S₃Sc₂SeY₂ [Pm, monoclinic] by SCAN (remark: doubtful: it includes the strain energy of another functional's geometry) => E_mix (ref. YScSe₂ and YScS₂, both R3m) 30.74 meV atom⁻¹